GeRuS (Pmn21); DFT (r2SCAN); r²SCAN bandgap excluding SOC: 0.76 eV
C14H12O3 (P-1); DFT (r2SCAN); r²SCAN bandgap excluding SOC: 3.25 eV
C3H4KN3O4 (C2/m, #12); DFT (r2SCAN); r²SCAN bandgap excluding SOC: 5.00 eV
K2PdI4 (I4/mmm, #139); DFT (r2SCAN); r²SCAN bandgap excluding SOC: 1.03 eV
MoO3 (R3c, #161); DFT (r2SCAN); r²SCAN bandgap excluding SOC: 2.76 eV; vs observed: MoO3 (Pnma): optical gap = 3.05 eV
Cs4CaGe3Br12 (Im-3m); DFT (r2SCAN); r²SCAN bandgap excluding SOC: 1.73 eV
Li2PtS2 (Immm, #71); DFT (r2SCAN); r²SCAN bandgap excluding SOC: 0.83 eV
Na3PdRh3O8 (R-3m); DFT (r2SCAN); r²SCAN bandgap excluding SOC: 0.93 eV
C4H2F2N2O3 (P212121, #19); DFT (r2SCAN); r²SCAN bandgap excluding SOC: 3.69 eV
C6H16I2N2Pd (C2/c, #15); DFT (r2SCAN); r²SCAN bandgap excluding SOC: 1.91 eV
Cs2PbCd2S4 (C2/m, #12); DFT (r2SCAN); r²SCAN bandgap excluding SOC: 2.15 eV
C4H7N3O2 (P21/c, #14); DFT (r2SCAN); r²SCAN bandgap excluding SOC: 3.92 eV
Sr2ZnF6 (Cmce, #64); DFT (r2SCAN); r²SCAN bandgap excluding SOC: 5.55 eV
Sr5Bi2Sb2 (Cmce, #64); DFT (r2SCAN); r²SCAN bandgap excluding SOC: 0.09 eV
Cu(C4H4N2)(SCN) (P21, #4); DFT (r2SCAN); r²SCAN bandgap excluding SOC: 1.47 eV
Y2O2Te (P63/mmc, #194); DFT (r2SCAN); r²SCAN bandgap excluding SOC: 1.09 eV
SrMg5Br12 (C2/m); DFT (r2SCAN); r²SCAN bandgap excluding SOC: 4.99 eV
Ba6Y2Al4O15 (P2/c, #13); DFT (r2SCAN); r²SCAN bandgap excluding SOC: 4.58 eV
hexagonal elpasolite Cs2NaAlF6; DFT (r2SCAN); r²SCAN bandgap excluding SOC: 7.97 eV
RbPaCl6 (R-3m, #166); DFT (r2SCAN); r²SCAN bandgap excluding SOC: 2.61 eV
Na2BeGeSe4 (I-4); DFT (r2SCAN); r²SCAN bandgap excluding SOC: 2.39 eV
PbAt2 (P63mc, #186); DFT (r2SCAN); r²SCAN bandgap excluding SOC: 1.90 eV
Na2YScS4 (P2/m, #10); DFT (r2SCAN); r²SCAN bandgap excluding SOC: 2.28 eV
Cs6AgBr5 (C2/m, #12); DFT (r2SCAN); r²SCAN bandgap excluding SOC: 2.88 eV